First-principles data

SrVNO2 [Ima2]; r²SCAN; volume 11.8 Å³ per atom
SnHf<sub>3</sub>Se<sub>6</sub>Te<sub>2</sub> [P2/m]; vdW-DF-C09; volume 26.7 Å³ per atom
CsIrSe2 [R3m]; PBEsol; volume 24.7 Å³ per atom
HfPdZn4 [P6/mmm]; MACE-MPA-0 (machine-learned potential); volume 15.6 Å³ per atom